According to HSE06, a mercury dopant on an indium site in CoNi$_{2}$InSb (P$\bar{6}$m2) (substitution level 1/6) (remark: doubtful) has a total spin moment per cell of 14.36 μ_B. At the MVS level, neutral interstitial nitrogen in VNCl$_{4}$ (P$\bar{1}$) (36-atom host supercell) shows a total spin moment per cell of 2.946 μ_B and a maximum local spin moment of 1.717 μ_B. At the r2SCAN level, a neutral vacancy on the indium sublattice in AgInGeSe$_{4}$ (I$\bar{4}$) (35-atom host supercell) shows a total spin moment per cell of 1 μ_B and a maximum local spin moment of 0.271 μ_B. At the TASK level, Nb substituting for Sb in SnSb2Te4 (R-3m) (1 in 8) shows a total spin moment per cell of 2 μ_B and a maximum local spin moment of 1.654 μ_B. At the r2SCAN level, Al substituting for Zn (site 2 of 2) in CdZn2S3 (P63mc) (1 in 16) (remark: doubtful: the moment doesn't fit the electron count, so bands are partly filled on this k-mesh) shows a total spin moment per cell of 0.551 μ_B and a maximum local spin moment of 0.023 μ_B. According to PBEsol, an iron dopant on a magnesium site in Mg$_{2}$C$_{3}$ (Pnnm) (substitution level 1/16) has a total spin moment per cell of 4 μ_B and a maximum local spin moment of 2.937 μ_B. At the r2SCAN+D3(BJ) level, a zirconium dopant on a gallium site in β-GaS (substitution level 1/16) shows a total spin moment per cell of 1 μ_B and a maximum local spin moment of 0.398 μ_B. According to r2SCAN+D3(BJ), Hg substituting for In in InGaP2 (R-3m) (1 in 8) (remark: doubtful: the moment doesn't fit the electron count, so bands are partly filled on this k-mesh) has a total spin moment per cell of 0.532 μ_B and a maximum local spin moment of 0.053 μ_B. According to r2SCAN, a neutral vacancy on the bromine sublattice (site 2 of 2) in Fr$_{4}$AuBr$_{3}$ (Cmmm) (32-atom host supercell) has a total spin moment per cell of 1 μ_B and a maximum local spin moment of 0.022 μ_B. At the PBEsol level, Ga substituting for In in ScInMn2O6 (R3) (1 in 4) shows a total spin moment per cell of 32 μ_B and a maximum local spin moment of 3.644 μ_B. According to HSE06, a neutral vacancy on the yttrium sublattice in K$_{2}$YSbTe$_{4}$ (P2/m) (32-atom host supercell) (remark: doubtful) has a total spin moment per cell of 3 μ_B. According to PBEsol, a rhenium dopant on a silver site in chalcopyrite AgInTe$_{2}$ (substitution level 1/10) (remark: doubtful) has a total spin moment per cell of 0.203 μ_B and a maximum local spin moment of 0.080 μ_B. At the r2SCAN level, a neutral O vacancy (site 1 of 3) in SrGd2Al2O7 (I4/mmm) (48-atom cell) shows a total spin moment per cell of 56 μ_B and a maximum local spin moment of 6.919 μ_B. At the HSE06 level, a chlorine dopant on an oxygen site (site 1 of 3) in La$_{4}$Ni$_{3}$O$_{8}$ (Fmmm) (substitution level 1/16) (remark: doubtful: the cells may be in different spin or electronic states, so their differences needn't come from the stated change) shows a total spin moment per cell of 5 μ_B. At the r2SCAN level, a phosphorus dopant on a carbon site in TlBC$_{4}$N$_{4}$ (C2/c) (substitution level 1/16) shows a total spin moment per cell of 1 μ_B and a maximum local spin moment of 0.377 μ_B. At the LDA level, a neutral vacancy on the aluminum sublattice (site 4 of 5) in GaAl$_{5}$P$_{2}$As$_{4}$ (P3m1) (48-atom host supercell) (remark: doubtful: the moment doesn't fit the electron count, so bands are partly filled on this k-mesh) shows a total spin moment per cell of 1.178 μ_B and a maximum local spin moment of 0.463 μ_B.